Calculated properties

According to r2SCAN, RuRhAl2 [P2/m] has a minimum pair distance r_min around Rh sites of 2.567 angstrom.